Simulation summary

* F at the W(110)/TiN(111) coincidence interface with N-terminated TiN, substitution at the most compressed W site, coverage one solute per 0.99 nm², 14 and 13 surface cells matched, relative rotation 0.8°, TiN strained 0.8% and -2.2%: r²SCAN (remark: not checked against measurements; an idealized interface, with no sites tried inside the TiN; the solute relaxes over 1 Å off that site) impurity segregation energy with respect to the substitutional position in bulk W (negative = attractive) -2.62 eV
* bcc W Σ3 (111)[1-10] symmetric tilt grain boundary containing Si solute, 1 solute atom per 0.70 nm²: r²SCAN (remark: this method missed its lab check) ΔE_seg for the most stable segregation site, bulk W substitutional reference (negative = attractive) -1.65 eV